Simulation summary

formula	space group	system	theory	remark	result
Pd9NiSb2 (palladium nickel antimonide)	P4/mmm, tetragonal	-	DFT (PBEsol)	-	mean atomic volume 15.1 A^3/atom
BaSnO2Br2	P4mm, tetragonal	-	r2SCAN+rVV10	-	mean atomic volume 21.9 A^3/atom
Ca6In2O (calcium indium oxide)	Fm-3m, cubic	-	r2SCAN+D3(BJ)-ATM	-	formation energy -1.02 eV atom⁻¹
ZnS2C2Se6F6	R-3	at 6 GPa	rev-vdW-DF2	-	density of states within about 0.4 eV of the Fermi energy 0.180 states/eV per atom
Cr-Ir compound CrIr	P4/mmm, tetragonal	-	PBEsol+SOC	-	density of states within about 0.4 eV of the Fermi energy 1.049 states/eV per atom; maximum spin magnetic moment on a single atom 0.687 μB; magnitude of the largest atomic orbital magnetic moment 0.009 μB
ZrSn3Se8 (zirconium tin selenide)	Cm, monoclinic	-	DFT (LDA)	-	density of states within about 0.4 eV of the Fermi energy 0.306 states/eV per atom
Sc-Hf-Zr-Ti compound ScHfZrTi5	Amm2, orthorhombic	-	DFT (r2SCAN)	-	computed Eg 0.00 eV
Zr-Ni-Ga compound Zr2NiGa3	R-3m, rhombohedral	-	DFT (PBEsol)	-	mean atomic volume 15.8 A^3/atom
V4C3O	R-3m, rhombohedral	-	MACE-MPA-0 (machine-learned potential)	-	isotropic shear modulus μ (Hill approximation) 125.1 GPa; Young's modulus E in the Hill approximation 322.6 GPa; C11 420.0 GPa; C12 156.1 GPa; C13 168.7 GPa; C33 473.1 GPa
C28H22O2S4	P21/c	at 3 GPa	rVV10	without LO-TO splitting	top zone-centre optical mode 3182 cm⁻¹
Re-Fe-Ga compound Re3Fe3Ga2	Pmmm, orthorhombic	-	r2SCAN-L	-	magnetic moment per atom 0.88 Bohr magnetons per atom
CaMnZnF6 (calcium manganese zinc fluoride)	P312, trigonal	-	MACE-MPA-0 (machine-learned potential)	without LO-TO splitting	top zone-centre optical mode 419 cm⁻¹
CAsF5N2OTe2	P2_1/c, monoclinic	-	r2SCAN+rVV10	-	formation energy -1.09 eV atom⁻¹
Co-Ag-Ni compound Co4AgNi	P-6m2, hexagonal	-	DFT (r2SCAN)	-	density of states within about 0.2 eV of the Fermi energy 0.539 states/eV per atom; spin polarisation near the Fermi level -50.86 %; isotropic shear modulus μ (Hill approximation) 76.30 GPa; Young's modulus E in the Hill approximation 201.3 GPa; C11 339.4 GPa; C12 154.0 GPa
Zn4Sn3SiAs8	C2	-	DFT (r2SCAN)	-	formation energy -0.23 eV atom⁻¹
Ti-W-Co-Al compound Ti2W2CoAl7	Imm2, orthorhombic	-	EAM (force field)	-	lowest optical phonon frequency at Γ (imaginary shown as negative) 57.54 cm⁻¹
Ti3MoGe2 (titanium molybdenum germanide)	P-3m1, trigonal	-	DFT (PBEsol)	-	density of states within about 0.2 eV of the Fermi energy 0.729 states/eV per atom
ordered ZnGa0.5Al0.5	C2/m, monoclinic	biaxially strained by -2.4% in the (001) plane	DFT (r2SCAN)	doubtful	E(ε) − E(0) 10.76 meV per atom
ordered Ta0.25Nb0.75As	Cm, monoclinic	-	MACE-MPA-0 (machine-learned potential)	-	incompressibility 185 GPa
Pt-Ni compound Pt4Ni	I4/mmm, tetragonal	-	DFT (r2SCAN)	-	density ρ 19.27 g/cc; mean nearest-neighbour distance 2.660 Å; lattice constant a 2.753 Å; length of lattice vector c 19.07 Å; mean bond length between the Pt site and its 12 nearest neighbours 2.758 Å
Li-Nb-Ru-Pb compound LiNbRuPb	F-43m, cubic	-	DFT (PBEsol)	doubtful	static εr 49.0
plutonium monosulphide	Pm-3m, cubic	-	DFT (LDA)	-	C12 75.62 GPa; C44 56.58 GPa; maximum spin magnetic moment on a single atom 5.393 μB; Hill-averaged Poisson ratio 0.287; longitudinal wave speed cL in a polycrystal 3.816 km s⁻¹; speed of sound (shear waves, polycrystal) 2.084 km s⁻¹
MoRuCoAl	Pmmm	-	BEEF-vdW	-	magnetic moment per atom 0.41 Bohr magnetons per atom
Al2PAs	Pmn21	+2.4% uniaxial strain along [010]	PBEsol+D3(BJ)	-	electron effective mass 0.32 m_e